With PET-OMat-S (machine-learned potential), we obtain for CuPdBa2P2 (P-6m2) a formation enthalpy of -0.84 eV atom⁻¹.
With r2SCAN meta-GGA, we obtain for MgPbSSe (R3m) a formation enthalpy of -1.07 eV atom⁻¹.
Calculations on NbW2Si6 (C222) with MS-B86bl yield a formation enthalpy of -0.34 eV atom⁻¹.
Calculations on InRbS2 (I-4m2) with DFT-LDA yield a formation enthalpy of -1.11 eV atom⁻¹.
With vdW-DF-C09, we obtain for TaCu3Se3Te (R3m) a formation enthalpy of -0.27 eV atom⁻¹.
Calculations on NbV4B4 (I4/m) with r2SCAN+SOC yield a formation enthalpy of -0.40 eV atom⁻¹.
With r2SCAN meta-GGA, we obtain for Y3AsBi2 (P-3m1) a formation enthalpy of -1.35 eV atom⁻¹.
Calculations on Al2In4P3Sb3 (P3m1) with MACE-MPA-0 (machine-learned potential) yield a formation enthalpy of -0.18 eV atom⁻¹.
With DFT (PBEsol), we obtain for TaCu3SSe3 (R3m) a formation enthalpy of -0.52 eV atom⁻¹.
Calculations on AgCs2F5 (P4/mmm) with rVV10 (remark: doubtful: it includes the strain energy of another functional's geometry) yield a formation enthalpy of -2.10 eV atom⁻¹.
Calculations on CdAsSe3 (R-3) with HSE06+D3(BJ) yield a formation enthalpy of -0.28 eV atom⁻¹.
With HSE06 hybrid DFT, we obtain for Ta5Mo (P-3m1) a formation enthalpy of -0.07 eV atom⁻¹.
With PET-OMAD-S (machine-learned potential), we obtain for ordered Ga0.875Al0.125P (R3m) a formation enthalpy of -0.42 eV atom⁻¹.
Calculations on SrZn2 (I41/amd) with PET-MAD-S 1.6 (machine-learned potential) yield a formation enthalpy of -0.27 eV atom⁻¹.
Calculations on ordered Hf0.25Zr0.75C (Pm-3m) with DFT-LDA (remark: doubtful: it includes the strain energy of another functional's geometry) yield a formation enthalpy of -0.97 eV atom⁻¹.
Calculations on AgZrSe2 (P-3m1) with r2SCAN-L yield a formation enthalpy of -0.94 eV atom⁻¹.
Calculations on PtCo2Mn (P4/mmm) with mBEEF yield a formation enthalpy of -0.32 eV atom⁻¹.
With r2SCAN+rVV10, we obtain for NiCuMo2Ti8 (I4/mmm) a formation enthalpy of -0.08 eV atom⁻¹.
Calculations on Na2HgSiS3Se (Cm) with HSE06 hybrid DFT yield a formation enthalpy of -0.84 eV atom⁻¹.
With vdW-DF-cx, we obtain for Ni6Lu2YCa3 (Cmmm) (remark: doubtful: it includes the strain energy of another functional's geometry) a formation enthalpy of -0.16 eV atom⁻¹.
Calculations on In2B2P3As (P-4m2) with DFT-LDA yield a formation enthalpy of 0.06 eV atom⁻¹.
With SCAN, we obtain for ordered Zr2Si0.5Sn0.5 (I422) (remark: doubtful: it includes the strain energy of another functional's geometry) a formation enthalpy of -0.66 eV atom⁻¹.
With HSE06 hybrid DFT, we obtain for CdBaO2 (P3_121) a formation enthalpy of -1.82 eV atom⁻¹.
Calculations on ZnAg2Ba (R-3m) with HSE06 hybrid DFT yield a formation enthalpy of -0.21 eV atom⁻¹.
With DFT-LDA, we obtain for InBrI2 (Cm) a formation enthalpy of -0.92 eV atom⁻¹.
With vdW-DF2, we obtain for Zr3Ca2SrN6 (C2/m) a formation enthalpy of -1.62 eV atom⁻¹.
With HSE06 hybrid DFT, we obtain for ordered Ta0.5Nb0.5Au5 (C2/m) a formation enthalpy of 0.09 eV atom⁻¹.
Calculations on AlIn3N3As (Pmm2) with vdW-DF3-opt1 yield a formation enthalpy of -0.19 eV atom⁻¹.
Calculations on SnGe6C (R3m) with DFT-LDA yield a formation enthalpy of 0.28 eV atom⁻¹.
With DFT-LDA, we obtain for Ta2VN3 (P-62c) a formation enthalpy of -1.48 eV atom⁻¹.
With DFT-LDA, we obtain for AuNa4Br2Cl (P2/m) a formation enthalpy of -1.36 eV atom⁻¹.
With r2SCAN meta-GGA, we obtain for Al7Pd5 (I4mm) a formation enthalpy of -0.67 eV atom⁻¹.